Computed values

1. Re/Ir interphase boundary with (0001)_hcp and (111)_fcc contact planes, ordered bottom → top, strained ≤0.7%, close-packed directions in parallel: PBEsol (remark: the same calculation in r2SCAN missed its lab check; an idealized interface) work of adhesion between bottom Re and top Ir 6.46 J/m²
2. gaseous Ti(C5Me5), name: (pentamethylcyclopentadienyl)titanium: B2GP-PLYP-D3(BJ)//ωB97X-D3(BJ) (remark: not checked against measurements; a ground state's spin is unsure; spin-contaminated) E(neutral) − E(anion) with both at the neutral equilibrium geometry 0.35 eV
3. [Mn(C2O4)(H2O)4] (solvent: water), octahedral, sextet, ligand bound by 2 carboxyl O; ligand, in any protonation state: oxalate: B3LYP-D4/C-PCM with no outer waters d(Mn–O_carboxyl) 2.150 Å, shortest Mn–O(aqua) bond length 2.222 Å, Mn–H2O bond length (max) 2.258 Å
4. clean (100) surface of silicon with p(2×2) ordering of buckled dimers, C atom (bonded to H and 2 C, and to Si of the surface; one of 4 alike) of intact adsorbed benzene, 0.85 nm⁻² coverage: r2SCAN ΔSCF on r2SCAN+rVV10 geometries (remark: not checked against measurements) core-level C 1s binding-energy shift (relative to C bonded to H and 2 C in gaseous C6H6) -1.04 eV, initial-state part of the C 1s shift (relative to C bonded to H and 2 C in gaseous C6H6) 1.18 eV, final-state (screening) part of the C 1s shift (relative to C bonded to H and 2 C in gaseous C6H6) -2.22 eV
5. amorphous phase of In-Ga-Zn-O with 2:1:1 cation stoichiometry, Zn atom (bonded to 5 O; 3.57 Å from the defect) at interstitial H (charge -1; as H on metal; nearest metals In at 1.8 Å, In at 2.3 Å, Zn at 2.4 Å, Zn at 3.0 Å and Zn at 3.1 Å): HSE06 on r2SCAN geometries (remark: such values missed their lab check; a learned potential made the glass; usually not the lowest form at this charge) ⁶⁷Zn NQCC (C_Q) -26.8 MHz
6. hydroxylated low-cristobalite SiO2(101) with 4.9 non-geminal silanols per nm², etch step (*O)Si(OH)3 + H2O(g) + H2O(g) → *OH + H2O(g) + Si(OH)4(g) (H2O breaking the last Si-O back bond, with a second H2O as the proton's relay; once the site has reacted with 2 H2O), A = 1.63 nm² per surface cell: ωB97M-V//r2SCAN+rVV10 (remark: r2SCAN+rVV10 missed its lab check on barriers; a higher saddle may lie on the way; the saddle covers only a later part of the step) activation energy Ea, referenced to the adsorbed state 2.47 eV, ΔETS (relative to the separated reactants) 1.11 eV
7. clean tungsten (110) versus OH-terminated amorphous SiO2 (4.1 OH/nm²), initial uptake of (cyclopentadienyl)tris(dimethylamido)hafnium after the inhibitor benzaldehyde (100 Pa; a full layer wherever it stays), P_prec = 10 Pa: transition-state theory on r2SCAN+rVV10 (no better than guessing on published processes) (remark: this method missed its lab check on sticking probabilities; first steps on ideal surfaces, not a film's selectivity; one patch of a glass that a learned potential made; the slab has a lower form; this approach missed its lab check on selectivity; uptake on W(110) is rough) log10 of the uptake rate ratio of W(110) to SiO2 at 150 °C -8.9, log10 of the uptake rate ratio of W(110) to SiO2 at 250 °C -9.3, log10 of the uptake rate ratio of W(110) to SiO2 at 350 °C -9.6
8. the reaction CHCNH2* → CCNH2* + H* on Co(0001): RPBE//rev-vdW-DF2 barrier height from the adsorbed reactant to the transition state 1.01 eV, ETS − E(gas-phase reactant) -1.10 eV
9. elementary step W(OH)Cl4* + * → WCl4* + OH* on W(110): r2SCAN+rVV10//rev-vdW-DF2 (remark: the same calculation in rev-vdW-DF2 missed its lab check) barrier height from the adsorbed reactant to the transition state 0.14 eV
10. amorphous phase of In-Ga-Zn-O with 1:2:1 cation stoichiometry, Ga atom (neighbours O at 1.85, 1.96 and 1.99 Å; H at 1.55 Å; nearest metal Zn at 3.15 Å; 1.55 Å from the defect) at an O vacancy holding one H (charge +1; as H on metal; the missing O was bonded to 3 Ga; nearest metals Ga at 1.7 Å, Ga at 2.7 Å, Zn at 3.2 Å, Ga at 3.3 Å and Zn at 3.5 Å): LAK ΔSCF on r2SCAN geometries (remark: not checked against measurements; a learned potential made the glass; without the cell's charged background, about 0.2 eV higher per unit of positive charge) Ga 2p binding energy relative to the average for gallium in the defect-free film 0.21 eV
11. a-Si2N2O with NH2, OH and NH surface densities of 1.7, 3.4 and 3.4 nm⁻², reaction MoF6 → MoF5* + F* (opening one of the surface's Si-N bonds), slab cell with a surface area of 1.18 nm²: optB88-vdW//r2SCAN+rVV10 (remark: r2SCAN+rVV10 missed its lab check on barriers; a higher saddle may lie on the way; its edge-sharing tetrahedra may be unusually reactive; one patch of a glass that a learned potential made; the slab has a lower form) saddle-point energy relative to the isolated reactants 0.33 eV
12. wurtzite AlN with 25% B on the cation sublattice, the B atoms filling neighboring basal planes in turn, no applied stress or strain, Al36B12N48 cell, mono-domain: PBEsol (remark: the same calculation in r2SCAN+rVV10 missed its lab check) piezoelectric strain coefficient d33 5.1 pm/V, piezoelectric strain coefficient d31 -2.4 pm/V, piezoelectric strain coefficient d15 -4.0 pm/V, d33,f piezo coefficient of a clamped thin film (c-axis direction) 3.72 pm/V
13. amorphous In2O3, In atom (bonded to 5 O; to 6 O without the defect; 2.36 Å from the defect) at an O vacancy (charge +2; the missing O was bonded to 3 In; nearest metals In at 2.2 Å, In at 2.4 Å, In at 2.6 Å, In at 3.2 Å and In at 3.6 Å): HSE06 on r2SCAN geometries (remark: such values missed their lab check, which had only other elements; a learned potential made the glass) C_Q(¹¹⁵In) -249 MHz
14. Cu (copper) (Fm-3m, #225), crystal surface cut parallel to the (5 -1 1) plane, non-reconstructed, misoriented from the (100) plane: RPBE on rescaled PBEsol geometries (remark: not checked against measurements) γ_surf 1.29 J/m²
15. the gas-phase dissociative ionization e⁻ + Mg(allyl) → Mg + allyl⁺ + 2 e⁻: PBE0-D3(BJ)//ωB97X-D3(BJ) (remark: not checked against measurements) thermochemical reaction threshold ΔE(0 K) 8.83 eV
16. CH3OH adsorbed on Ru(10-11): optB88-vdW//rev-vdW-DF2 (remark: the same calculation in rev-vdW-DF2 missed its lab check) energy of adsorption (negative = exothermic) -0.85 eV, formation energy relative to CH4(g), H2O(g) and H2(g) 0.30 eV